Simulation summary

formula	symmetry	method	magnetic anisotropy constant [MJ/m³]	magnetic anisotropy energy [meV per magnetic atom]
MnFe<sub>4</sub>Zn	No. 164	r2SCAN with spin–orbit coupling	-0.47	-0.043